Within r2SCAN+U and HSE06, In$_3$CrO$_6$ (space group No. 148) is found to have a highest polar LO phonon frequency of 669 1/cm.